Simulation summary

compound  symmetry  case  theory  remark  formation enthalpy [eV]
YOs2Si2  I4/mmm, tetragonal  neutral Os antisite on the Si site, supercell size: 25 atoms, reference: pure elements  BEEF-vdW  doubtful: it includes the strain energy of another functional's geometry  2.57
LiCu3TiTe4  P-43m, cubic  neutral Te vacancy, supercell size: 36 atoms, reference: pure elements  DFT-r2SCAN  -  3.83
Li2BaSiTe4  I-42m, tetragonal  neutral Li antisite on the Si site, supercell size: 32 atoms, reference: pure elements  r²SCAN+D4  -  1.77
HfPd5Zn  P4/mmm  neutral Zn-on-Hf antisite, 28-atom cell, from the pure elements  BEEF-vdW  doubtful: it includes the strain energy of another functional's geometry  2.21
Ti4InGeC2  P-6m2, hexagonal  neutral Ti vacancy (site 1 of 2), supercell size: 32 atoms, reference: pure elements  DFT-PBEsol  -  5.03
Zr3Ge3N8  Imm2, orthorhombic  neutral Ge vacancy (5-fold site), supercell size: 28 atoms, reference: pure elements  DFT-PBEsol  -  3.13
Ag2HgSnTe4  I-42m  neutral Te-on-Ag antisite, 32-atom cell, from the pure elements  mBEEF  doubtful: it includes the strain energy of another functional's geometry  1.55
NiZn2Al6  P31m, trigonal  neutral Ni antisite on the Al site (4-fold site), supercell size: 27 atoms, reference: pure elements  DFT-HSE06  doubtful: it includes the strain energy of another functional's geometry  -0.27
Hf3ZrO  P1, triclinic  neutral O self-interstitial, supercell size: 30 atoms, reference: pure elements  DFT-PBEsol  -  -5.46
Li4Fe3CoO8  C2/m, monoclinic  neutral Li antisite on the Fe site (site 2 of 2), supercell size: 32 atoms, reference: pure elements  DFT-HSE06  doubtful: it includes the strain energy of another functional's geometry  1.64
Ga6P2As3Sb  Pmm2  neutral Sb-on-P antisite, 24-atom cell, from the pure elements  DFT-PBEsol  -  0.84
MgHf2O5  Cmc21  neutral H interstitial, 32-atom cell, from the pure elements  SevenNet-0 (machine-learned potential)  -  1.29
Sc4Pt2PdAg  R-3m, rhombohedral  neutral Pt antisite on the Pd site, supercell size: 32 atoms, reference: pure elements  DFT-r2SCAN  -  -0.74
Ba6PdAu2Ag  R3, rhombohedral  neutral Pd antisite on the Au site (7-fold site), supercell size: 30 atoms, reference: pure elements  DFT-PBEsol  -  0.32
ordered Hf0.25Zr0.75Bi  Pmmn, orthorhombic  neutral Zr vacancy (next to 6 Bi, 1 Hf and 3 Zr), supercell size: 32 atoms, reference: pure elements  rVV10  doubtful: it includes the strain energy of another functional's geometry  1.90
ordered MoS1.75Te0.25  Cm, monoclinic  neutral S vacancy (site 4 of 7), supercell size: 24 atoms, reference: pure elements  rVV10  -  2.99
Rb2Zn2OS2  C2/m, monoclinic  neutral O vacancy, supercell size: 28 atoms, reference: pure elements  DFT-PBEsol  -  3.98
BaCuZnAl  R3m, rhombohedral  neutral Cu vacancy, supercell size: 32 atoms, reference: pure elements  MACE-MPA-0 (machine-learned potential)  -  0.80
FePd9Ag2  P4/mmm, tetragonal  neutral Ag vacancy, supercell size: 24 atoms, reference: pure elements  DFT-r2SCAN  doubtful: it includes the strain energy of another functional's geometry  1.25
Mn4AuSiC2  P-6m2  neutral Si-on-Au antisite, 32-atom cell, from the pure elements  r²SCAN+rVV10  -  0.41
Cs2KCdF6  C2/m, monoclinic  neutral Cd self-interstitial, supercell size: 30 atoms, reference: pure elements  PET-OMAD-S (machine-learned potential)  -  -4.29
ZnTa2N4  Fd-3m, cubic  neutral Ta vacancy, supercell size: 28 atoms, reference: pure elements  MACE-MPA-0 (machine-learned potential)  -  9.66
Ti2Nb3CN4  P-6m2, hexagonal  neutral N vacancy (next to 3 Nb and 3 Ti), supercell size: 40 atoms, reference: pure elements  DFT-PBEsol  -  3.57
TiV2MoO10  P4, tetragonal  neutral F in an interstitial position, supercell size: 28 atoms, reference: pure elements  r²SCAN+rVV10  doubtful: it includes the strain energy of another functional's geometry  -0.68